HSE06 predicts that orthorhombic In2ZnRh2La (Cccm, orthorhombic) (remark: doubtful: the cell and its end members may not have kept one structure) has an energy of mixing from LaRh2Zn3 and LaRh2In3 in the P6/mmm structure of 4.361 meV/atom.
r²SCAN gives orthorhombic In5ZnRh4La2 (Cmmm, orthorhombic) (remark: doubtful: the cell and its end members may not have kept one structure) an energy of mixing from LaRh2Zn3 and LaRh2In3 in the P6/mmm structure of 3.002 meV/atom.